crystal & symmetry & case & theory & volume [Å^3/atom] \\
\hline
Mg₂AgAlSe₄ & #121 & +2.4% isotropic strain within the (001) plane & HISS & 25.7 \\